DFT results

Calculations on Ga₃Ti₂(110) (space group P4/m) (thickness t = 8.8 Å) with HSE06 yield a computed energy band gap of 0.0 eV.
With AM05, we obtain for GaPd₂Y₃ (space group P4/mmm) a computed energy band gap of 0.0 eV.
Calculations on HgZr (space group P4/mmm) with mBEEF yield a computed energy band gap of 0.0 eV.
Calculations on MgGeP₂ (magnesium germanium phosphide) (space group Fdd2) with HSE06 yield a computed energy band gap of 2.1 eV. Measurements on MgGeP2 (sphalerite, F-43m) find a band gap of 2.0 eV.
With r2SCAN, we obtain for CrGeO₄(110) (space group I4₁md) (thickness t = 8.8 Å) a computed energy band gap of 0.0 eV.
With HSE06, we obtain for HfN₄Ti₂Zr (space group R-3m) a computed energy band gap of 0.0 eV.
Calculations on BaTiO3 (space group C2/c) with HISS+SOC yield a computed energy band gap of 6.7 eV. Experimentally, BaTiO3 (P4mm) has a band gap of 3.05 eV (approximate value).
Calculations on Co₂FeMnNi₈ (space group P-31m) with HSE06 yield a computed energy band gap of 0.0 eV.
With r²SCAN+D3(BJ)-ATM, we obtain for AgGa₂Rh₂(100) (space group P4/mbm) (thickness t = 10.6 Å) a computed energy band gap of 0.0 eV.
Calculations on FeNTi₃ (space group Cmcm) with LDA yield a computed energy band gap of 0.0 eV.
With HSE12, we obtain for the (11-20) surface of Sr2TeBr2 (space group P-3m1) (7.1 Å film) a computed energy band gap of 3.3 eV.
Calculations on AlAs₃In₂(10-10) (space group P-3m1) (thickness t = 10.2 Å) with HSE06 yield a computed energy band gap of 0.0 eV.